| Formula | Space group | Theory | Volume [Å³/atom] |
|---|---|---|---|
| Cu2Te | P2_1/c | r²SCAN+rVV10 | 18.8 |
| Sn2CrO6 | Pbcn | r²SCAN+U+rVV10 | 10.9 |